Task: estimate the r2SCAN result for W2CoP3 in R-3m.
Answer: net magnetic moment 0.00 μB per atom

Q: What does r2SCAN give for SnZn<sub>2</sub>GeAs<sub>4</sub> in I-4?
A: The theoretical Kane energy of the transition across the least direct gap is 14.69 eV and the theoretical height of the onset of absorption above the band gap is 0.19 eV.

Q: What does r2SCAN give for RuZn3 in I4/mmm?
A: The volume is 13.5 Å³ per atom.

Task: estimate the PBEsol result for Bi<sub>2</sub>Pd<sub>2</sub>Ba<sub>3</sub>S in P6<sub>3</sub>/mmc.
Answer: lowest plasma frequency of any direction 0.20 eV, highest plasma frequency of any direction 4.09 eV, root-mean-square Fermi velocity 4.79 10⁵ m/s, resistivity times mean free path 26.1 10⁻¹⁶ Ω m², resistivity times mean free path, along the best axis 17.5 10⁻¹⁶ Ω m² and spin polarisation of the current, negative for the minority spin 0.0 %